Al$_{4}$NPAs$_{2}$ (Amm2), in the unit cell of Ga$_{4}$NPAs$_{2}$; DFT (LDA); calculated energy band gap: 0.0 eV
orthorhombic barium disilicide, -2% axial strain in the [010] direction; CAM-B3LYP; calculated energy band gap: 4.2 eV [experiment: unstrained BaSi2 (orthorhombic, BaSi2 type, Pnma): band gap = 1.3 eV (300 K, indirect; one of two listed values)]
ZrSc$_{2}$Al$_{9}$ (P$\bar{3}$m1); DFT-HSE06; calculated energy band gap: 0.0 eV
indium(III) oxide (Pbcn), -1.5% axial strain in the [010] direction; GW (G₀W₀@PBE); calculated energy band gap: 1.9 eV [experiment: unstrained In2O3 (bixbyite, Ia-3): band gap = 2.7 eV (indirect, from optical absorption, approximate)]
Heusler ZrRu$_{2}$Sn, biaxial ε$_{∥}$ = +0.5%, (001) plane; DFT-HSE06 (remark: doubtful); calculated energy band gap: 0.4 eV
BaSnS$_{3}$ (C2/m); vdW-DF-cx; calculated energy band gap: 0.4 eV
OsCuAl (P4/nmm); SCAN; calculated energy band gap: 0.0 eV
HfNb2VN4 (P3m1); HSE12+SOC; calculated energy band gap: 0.0 eV
9R-barium metasilicate, (11$\bar{2}$0) biaxial strain, ε$_{∥}$ = +2.4%, ε$_{⊥}$ = 0; DFT-HSE06; calculated energy band gap: 4.8 eV
ordered In0.25Ga0.25Al0.5P0.5Sb0.5 (Pm); DFT-HSE06; calculated energy band gap: 0.8 eV
SrCa2NAs (P4/mmm), on the lattice of SrCa2NSb; DFT (LDA); calculated energy band gap: 0.2 eV
HfTiVN3 (P3m1); r2SCAN+SOC; calculated energy band gap: 0.0 eV
SnSiP$_{2}$ (I$\bar{4}$2d), in the unit cell of ZnSiP$_{2}$; r2SCAN+SOC; calculated energy band gap: 0.0 eV
PdPtCl$_{6}$ (R$\bar{3}$); PBEsol+SOC; calculated energy band gap: 0.0 eV
Mg$_{2}$CuSn (P4/mmm), in the unit cell of Mg$_{2}$AuSn; DFT-r2SCAN; calculated energy band gap: 0.0 eV
chalcopyrite AgAlSe2 (I-42d); B1WC; calculated energy band gap: 2.2 eV [experiment: band gap = 2.55 eV (chalcopyrite)]